Calculated properties

[r2SCAN] Li3ScCd4 (space group P4/mmm): colour parameter L* = 83, a* value = 2, b* value = -5, C* (CIELAB color) = 5
[r2SCAN] BaMgB2O5 (space group C2): B/G ratio = 2.16, P-wave velocity VP = 5.09 km s⁻¹, sound velocity vT (shear mode) = 2.72 km s⁻¹, average elastic wave velocity vm = 3.04 km s⁻¹, Debye temperature θD = 384 K, minimum phonon thermal conductivity = 1.1 W/mK
[r2SCAN] Hf4AgIn (space group Cmmm): shortest Hf–Hf distance = 3.06 Å, shortest Ag–In bond length = 3.07 Å
[r2SCAN] VNi3Rh (space group Cm): magnetization = 0.33 T, spin polarization at the Fermi level = -46 %
[r2SCAN] palladium (space group I4/mmm) (remark: elastically unstable): second-order elastic constant C11 = 165 GPa, second-order elastic constant C12 = 202 GPa, second-order elastic constant C13 = 174 GPa, second-order elastic constant C33 = 209 GPa, second-order elastic constant C44 = 81.3 GPa, second-order elastic constant C66 = 105 GPa
[r2SCAN] AcScAu2Ge2 (space group P-3m1): formation energy from the elements = -0.8 eV/atom
[r2SCAN] Cu3Au-type MnNi3: electron occupation of the 3d subshell per manganese atom = 5.7, normalized first moment of the occupied Mn 3d projected density of states about EF = -2.48 eV, electron occupation of the 3d subshell per nickel atom = 8.8, normalized first moment of the occupied Ni 3d projected density of states about EF = -2.10 eV
[r2SCAN+rVV10] C18H12N2O (space group Pc): cell volume per atom = 9 Å3/atom
[r2SCAN+rVV10] antimony pentachloride (space group P6_3/mmc): E_hull = 30 meV per atom, crystal binding energy relative to isolated atoms = 2.44 eV/atom, theoretical density = 2.70 g/cm³, formation enthalpy with spin-orbit coupling = -0.873 eV/atom
[r2SCAN] Ce3Ni2Ga2 (space group Pbcm): electron occupation of the 5d subshell per cerium atom = 2.3, normalized first moment of the occupied Ce 5d projected density of states about EF = -2.04 eV, electron occupation of the 4f subshell per cerium atom = 1.1, normalized first moment of the occupied Ce 4f projected density of states about EF = -0.42 eV, electron occupation of the 3d subshell per nickel atom = 8.8, normalized first moment of the occupied Ni 3d projected density of states about EF = -2.12 eV
[r2SCAN] YbCu4Ga8 (space group I4/mmm): Fermi-level DOS including spin-orbit effects = 0.34 per eV per atom
[r2SCAN+rVV10] Ba3Cd2Sb4 (space group C2/m): absorptance averaged over the solar spectrum in the opaque limit = 63 %, visible light transmission (VLT) through a 10 nm film = 29 %, energy width ΔE of the hyperbolic window = 0.08 eV, interband ε2 averaged over 800–2500 nm = 1.7
[r2SCAN] ordered ScZr0.5Ti0.5N2 (space group P2/m): electron occupation of the 2p subshell per nitrogen atom = 4.2, normalized first moment of the occupied N 2p projected density of states about EF = -4.66 eV
[r2SCAN] CoSc7Cl12 (space group R-3): Co-site Vzz = -2.00 ×10²¹ V/m², EFG asymmetry parameter η at the Co site = 0.00, Co NQCC (absolute value) = 20.3 MHz, highest pure quadrupole resonance frequency of cobalt = 4.35 MHz
[r2SCAN] CsAl(SeO4)2 (space group P-3): effective mass of holes in the a–b plane = 5.8 m₀, effective mass of holes in the c direction = 3.5 m₀
[r2SCAN+U shifted to the HSE06 gap] Ca2Cr3O8 (space group P-1): refractive index (589 nm, 19° from c) = 2.17, index of refraction at 589 nm along a principal axis tilted 29° from a = 2.55, refractive index at 589 nm in a direction 37° from the b axis = 3.17
[r2SCAN+rVV10] Cs2LiP (space group Cmcm): E_hull = 0.0 meV per atom, crystal binding energy relative to isolated atoms = 2.20 eV/atom, theoretical density = 3.67 g/cm³
[HSE06] BaSrSn (space group P-62m): calculated band gap = 0.0 eV
[r2SCAN+U] Mn(NO3)2 (space group Pa-3): average on-site plus induced spin moment μs per Mn = 5 Bohr magnetons
[r2SCAN] Y6CoCu5 (space group Immm): cell volume per atom = 21 Å3/atom
[r2SCAN+rVV10] C8H34Al2N6O16P4 (space group P-1): second-order elastic constant C44 = 18.3 GPa, second-order elastic constant C55 = 14.8 GPa, second-order elastic constant C66 = 13.0 GPa, second-order elastic constant C14 = 4.9 GPa, second-order elastic constant C15 = -3.0 GPa, second-order elastic constant C16 = 3.0 GPa
[r2SCAN] LaHfZn2 (space group P4/mmm): density of states at the Fermi energy = 0.70 per eV per atom
[r2SCAN+U] BaCuFeF7 (space group C2): second-order elastic constant C11 = 130 GPa, second-order elastic constant C12 = 38.8 GPa, second-order elastic constant C13 = 47.7 GPa, second-order elastic constant C22 = 103 GPa, second-order elastic constant C23 = 59.9 GPa, second-order elastic constant C33 = 79.8 GPa
[r2SCAN] K3Na2BiF9 (space group P-3m1): electron occupation of the 3p subshell per potassium atom = 6.0, occupied K 3p band center relative to the valence band maximum = -11.04 eV, electron occupation of the 6s subshell per bismuth atom = 1.5, occupied Bi 6s band center relative to the valence band maximum = -8.19 eV, electron occupation of the 6p subshell per bismuth atom = 0.9, occupied Bi 6p band center relative to the valence band maximum = -5.04 eV
[r2SCAN] CaIrInGa (space group C2/m): Fermi-level DOS including spin-orbit effects = 0.48 per eV per atom
[r2SCAN+rVV10] C12H8CdI2N2 (space group C2/c): B/G ratio = 2.97, P-wave velocity VP = 2.68 km s⁻¹, sound velocity vT (shear mode) = 1.29 km s⁻¹, average elastic wave velocity vm = 1.45 km s⁻¹, Debye temperature θD = 182 K, minimum phonon thermal conductivity = 0.52 W/mK
[HSE06] Cs2Ce(AsO4)2 (space group I4_1/amd): calculated direct band gap = 3.05 eV, calculated Eg^SOC = 2.93 eV, calculated Eg^dir (with SOC) = 2.93 eV
[r2SCAN] Sc2Ru4Ga3 (space group C2/m): second-order elastic constant C44 = 46.4 GPa, second-order elastic constant C55 = 66.5 GPa, second-order elastic constant C66 = 91.1 GPa, second-order elastic constant C15 = 25.1 GPa, second-order elastic constant C25 = -0.3 GPa, second-order elastic constant C35 = -18.2 GPa
[r2SCAN+rVV10] Ga4GeSb2Te (space group I-42m): B0 = 55 GPa
[r2SCAN] RbYHgO3 (space group P2_1/m): electron effective mass m* = 1.00 m₀
[r2SCAN] Ca2AgF6 (space group P-1): second-order elastic constant C11 = 108 GPa, second-order elastic constant C12 = 34.6 GPa, second-order elastic constant C13 = 63.6 GPa, second-order elastic constant C22 = 129 GPa, second-order elastic constant C23 = 50.8 GPa, second-order elastic constant C33 = 124 GPa
[r2SCAN] Ti2VPdN (space group P4/mmm): ħω_p (intraband, unscreened) = 2.75 eV, minimum unscreened plasma energy over polarizations = 1.62 eV, lowest plasmon frequency = 13.24 eV, absorptance averaged over the solar spectrum in the opaque limit = 44 %, visible light transmission (VLT) through a 10 nm film = 18 %, energy width ΔE of the hyperbolic window = 0.00 eV